DFT results

According to diffusion Monte Carlo on cohesion (with LDA's fixed nodes), BaMg3Si4O12 (space group C2, #5) has a diffusion Monte Carlo cohesive energy of 6.04 eV per atom.
At the diffusion Monte Carlo on cohesion (with LDA's fixed nodes) level, Cs2SiS3 (space group C2/m, #12) shows a diffusion Monte Carlo cohesive energy of 3.87 eV per atom.
According to diffusion Monte Carlo on cohesion (with LDA's fixed nodes), LiCaMgSiN3 (space group C2/m, #12) has a diffusion Monte Carlo cohesive energy of 4.64 eV per atom.
According to diffusion Monte Carlo on cohesion (with LDA's fixed nodes), K2SeO4 (space group Pnma) has a diffusion Monte Carlo cohesive energy of 3.77 eV per atom.
According to diffusion Monte Carlo on cohesion (with LDA's fixed nodes), Ca3SiBr2 (space group C2/m, #12) has a diffusion Monte Carlo cohesive energy of 3.49 eV per atom.
At the diffusion Monte Carlo on cohesion (with LDA's fixed nodes) level, MgZn3O4 (space group Cm, #8) shows a diffusion Monte Carlo cohesive energy of 4.21 eV per atom.
According to diffusion Monte Carlo on cohesion (with LDA's fixed nodes), SeF6 (space group R-3, #148) has a diffusion Monte Carlo cohesive energy of 2.83 eV per atom.
At the diffusion Monte Carlo on cohesion (with LDA's fixed nodes) level, SrCl2F8 (space group I422, #97) shows a diffusion Monte Carlo cohesive energy of 2.38 eV per atom.
According to diffusion Monte Carlo on cohesion (with LDA's fixed nodes), cubic BaZrO3 (space group Pm-3m) has a diffusion Monte Carlo cohesive energy of 6.93 eV per atom.
At the diffusion Monte Carlo on cohesion (with LDA's fixed nodes) level, Ca(SH)2 (space group Pnnm, #58) shows a diffusion Monte Carlo cohesive energy of 3.59 eV per atom.
At the diffusion Monte Carlo on cohesion (with LDA's fixed nodes) level, RbKSiO3 (space group C2/m, #12) shows a diffusion Monte Carlo cohesive energy of 4.93 eV per atom.
According to diffusion Monte Carlo on cohesion (with LDA's fixed nodes), ZrOTe (space group P4/nmm, #129) has a diffusion Monte Carlo cohesive energy of 6.149 eV per atom.
At the diffusion Monte Carlo on cohesion (with LDA's fixed nodes) level, Ba2MgP2 (space group Cmc21, #36) shows a diffusion Monte Carlo cohesive energy of 3.56 eV per atom.
At the diffusion Monte Carlo on cohesion (with LDA's fixed nodes) level, C5H11PN2F4 (space group P-1, #2) shows a diffusion Monte Carlo cohesive energy of 4.20 eV per atom.
According to diffusion Monte Carlo on cohesion (with LDA's fixed nodes), PN5S3F2 (space group R3m, #160) has a diffusion Monte Carlo cohesive energy of 3.53 eV per atom.
At the diffusion Monte Carlo on cohesion (with LDA's fixed nodes) level, Mg3N2 (space group Ia-3) shows a diffusion Monte Carlo cohesive energy of 3.72 eV per atom. As measured, it has a cohesive energy of 439.58 kcal/mol (0 K).